r2SCAN run on Zr2ON2 (C2/m, monoclinic) finished: number of electrons in occupied 4d states per Zr atom = 1.9, VBM-referenced center of mass of the occupied Zr 4d partial DOS = -3.02 eV, number of electrons in occupied 2p states per O atom = 4.9, VBM-referenced center of mass of the occupied O 2p partial DOS = -3.48 eV, number of electrons in occupied 2p states per N atom = 4.2, VBM-referenced center of mass of the occupied N 2p partial DOS = -2.00 eV
r2SCAN+rVV10 run on Ti4MgTe8 (R-3m, rhombohedral) finished: V/N = 27.6 Å³/atom